## otherwise hydrogen-covered silicon (110) surface, reaction Cl* + H* → HCl(g) (recombinative desorption) at two top atoms that surface each other across a trough (Si-Cl and Si-H), 1.25 nm² slab cell
transition-state theory on rev-vdW-DF2//r2SCAN+rVV10 results
remark: r2SCAN+rVV10 missed its lab check on barriers; the products lie above the transition state
base-10 logarithm of the barrier-crossing rate constant in s⁻¹ at 400 °C: -6.0
base-10 logarithm of the barrier-crossing rate constant in s⁻¹ at 600 °C: -1.4
base-10 logarithm of the barrier-crossing rate constant in s⁻¹ at 800 °C: 1.5
base-10 logarithm of the barrier-crossing rate constant in s⁻¹ at 1000 °C: 3.5

## α-cristobalite SiO₂(101) with 4.9 Q3 silanols (single Si-OH) per nm², reaction Hf-O-H* + ZnEt2 → Hf-O-ZnEt* + C2H6 (next cycle's ligand exchange; following O-H* + HfCl4 → O-HfCl3* + HCl and then O-HfCl3* + H2O → O-HfCl2(OH)* + HCl and then O-HfCl2(OH)* + H2O → O-HfCl(OH)2* + HCl and then O-HfCl(OH)2* + H2O → O-Hf(OH)3* + HCl; the grafted Hf is bonded to one O and one OH of the surface), 1.63 nm² slab cell
transition-state theory on r2SCAN+rVV10 results
remark: this method missed its lab check on barriers
log10(k/s⁻¹) from the adsorbed state at 300 °C: 7.3
log10(k/s⁻¹) from the adsorbed state at 400 °C: 8.2

## hydrogen-passivated Si₀.₅Ge₀.₅(100)-2×1 surface with a single H bonded to every dimer atom, etch step (*GeH)(*Si)2SiF + HF(g) + H2O(g) → (*GeH)(*Si)SiF2 + *SiH + H2O(g) (HF breaking the Si-Si back bond, with H2O as the proton's relay), central Si, starting bonds to F/Si/Si/Ge = 1.62/2.35/2.36/2.46 Å, dissociation of the 2.36 Å bond, 1.22 nm² per cell
transition-state theory on r2SCAN+rVV10 results
remark: this method missed its lab check on barriers; one random arrangement of the alloy
log10(k/s⁻¹) for barrier crossing from the adsorbed state at 25 °C: -7.6
log10(k/s⁻¹) for barrier crossing from the adsorbed state at 250 °C: 0.3
log10(k/s⁻¹) for barrier crossing from the adsorbed state at 600 °C: 4.4

## hydroxylated ZrO₂ (monoclinic) (1̄11), 4.5 bridging OH/nm^2, reaction O-Zr(C5H5)(NMe2)2* + H2O → O-Zr(C5H5)(NMe2)(OH)* + HNMe2 (co-reactant's ligand exchange; following O-H* + ZrCp(NMe2)3 → O-Zr(C5H5)(NMe2)2* + HNMe2; the grafted Zr is bonded to two O of the surface), 1.33 nm² slab cell
transition-state theory on RPBE//r2SCAN+rVV10 results
remark: r2SCAN+rVV10 missed its lab check on barriers; a higher saddle may lie on the way; the barrier may be largely the molecule's release from another site
log10(k/s⁻¹) from the adsorbed state at 400 °C: 1.1

## clean Ru(0001), reaction W(CO)5* → W(CO)4* + CO* (further dissociation; following W(CO)6 → W(CO)5* + CO*; the grafted W is bonded to four Ru of the surface), 1.01 nm² slab cell
transition-state theory on RPBE//r2SCAN+rVV10 results
remark: not checked against measurements; the saddle may be that of another motion
base-10 logarithm of the rate constant (s⁻¹) at 100 °C, with an intermediate as the initial state: 11.4
base-10 logarithm of the rate constant (s⁻¹) at 200 °C, with an intermediate as the initial state: 11.7
base-10 logarithm of the rate constant (s⁻¹) at 300 °C, with an intermediate as the initial state: 12.0
base-10 logarithm of the rate constant (s⁻¹) at 400 °C, with an intermediate as the initial state: 12.1

## Ti(0001) with a terrace F density of 0.8 per nm², etch step *Ti + *F → TiF(g) (the Ti is an adatom, and takes F from the terrace), lateral cell area of 1.19 nm²
transition-state theory on r2SCAN+rVV10 results
remark: not checked against measurements; a higher saddle may lie on the way; r2SCAN+rVV10's magnetism here may be an artefact; the products lie above the transition state
log10 of the first-order rate constant k (s⁻¹) for crossing the barrier at 25 °C: 6.1
log10 of the first-order rate constant k (s⁻¹) for crossing the barrier at 250 °C: 8.9
log10 of the first-order rate constant k (s⁻¹) for crossing the barrier at 600 °C: 10.4

## m-HfO₂(1̄11) surface with mixed hydroxylation, 2.3 bridging and 2.3 terminal OH per nm², reaction O-Hf(C5H5)(NMe2)2* + O3 → O-Hf(NMe2)2(C5H5O3)* (oxidant's insertion; following O-H* + HfCp(NMe2)3 → O-Hf(C5H5)(NMe2)2* + HNMe2; the grafted Hf is bonded to two O of the surface), 1.31 nm² slab cell
transition-state theory on rev-vdW-DF2//r2SCAN+rVV10 results
remark: not checked against measurements; a barrierless path may exist; one determinant describes ozone poorly
log10(k/s⁻¹) from the adsorbed state at 300 °C: 9.4
log10(k/s⁻¹) from the adsorbed state at 400 °C: 9.7

## InN(101̄0) surface without adsorbates, reaction Si (adatom) + In (top layer) → Si (top layer) + In (adatom) (an adatom's exchange into the top layer), 1.61 nm² slab cell
transition-state theory on RPBE//r2SCAN+rVV10 results
remark: not checked against measurements; a carrier lies partly on the slab's underside; its electronic state is in doubt
base-10 logarithm of the rate constant (s⁻¹) at 400 °C, with an intermediate as the initial state: 5.8
base-10 logarithm of the rate constant (s⁻¹) at 550 °C, with an intermediate as the initial state: 7.0
base-10 logarithm of the rate constant (s⁻¹) at 700 °C, with an intermediate as the initial state: 7.8

## OH-covered wurtzite ZnO(0001) with 5.6 bridging OH groups per nm², reaction O-H* + O-Sn(NMe2)3* → (O)2Sn(NMe2)2* + HNMe2 (later ligand exchange; following O-H* + Sn(NMe2)4 → O-Sn(NMe2)3* + HNMe2; the grafted Sn is bonded to one O and one OH of the surface), 1.08 nm² slab cell
transition-state theory on rev-vdW-DF2//r2SCAN+rVV10 results
remark: r2SCAN+rVV10 missed its lab check on barriers; the polar slab has an unscreened field; the products lie above the transition state
base-10 logarithm of the barrier-crossing rate constant in s⁻¹ at 100 °C: 8.4
base-10 logarithm of the barrier-crossing rate constant in s⁻¹ at 200 °C: 9.4
base-10 logarithm of the barrier-crossing rate constant in s⁻¹ at 300 °C: 10.0
base-10 logarithm of the barrier-crossing rate constant in s⁻¹ at 400 °C: 10.5

## InN(101̄0) surface without adsorbates, reaction B(C2H5)3(g) → B(C2H5)2* + C2H5* (dissociative adsorption; B(C2H5)2 goes to the N atom and C2H5 to the In atom) at two bonded surface atoms (bare In and bare N), 1.61 nm² slab cell
transition-state theory on rev-vdW-DF2//r2SCAN+rVV10 results
remark: r2SCAN+rVV10 missed its lab check on barriers
log10(k/s⁻¹) from the adsorbed state at 400 °C: 9.6
log10(k/s⁻¹) from the adsorbed state at 550 °C: 10.2
log10(k/s⁻¹) from the adsorbed state at 700 °C: 10.6

## GaN(101̄0) surface without adsorbates, reaction Zn (adatom) + Ga (top layer) → Zn (top layer) + Ga (adatom) (an adatom's exchange into the top layer), 1.32 nm² slab cell
transition-state theory on r2SCAN+rVV10 results
remark: not checked against measurements
base-10 logarithm of the barrier-crossing rate constant in s⁻¹ at 700 °C: 6.8
base-10 logarithm of the barrier-crossing rate constant in s⁻¹ at 900 °C: 7.8
base-10 logarithm of the barrier-crossing rate constant in s⁻¹ at 1100 °C: 8.6

## clean 2×1 surface of pseudomorphic Si₀.₇₅Ge₀.₂₅(001) with the Si in-plane lattice parameter (in-plane strain −1.0%), reaction AsH3(g) → AsH2* + H* (dissociative adsorption) at the two atoms of one dimer (bare Ge and bare Ge), 2.36 nm² slab cell
transition-state theory on HSE06-D3(BJ)//r2SCAN+rVV10 results
remark: r2SCAN+rVV10 missed its lab check on barriers; one random arrangement of the alloy; the adsorbed state is at another site
log10(k/s⁻¹) from the adsorbed state at 400 °C: 5.7
log10(k/s⁻¹) from the adsorbed state at 600 °C: 7.3
log10(k/s⁻¹) from the adsorbed state at 800 °C: 8.3
log10(k/s⁻¹) from the adsorbed state at 1000 °C: 9.0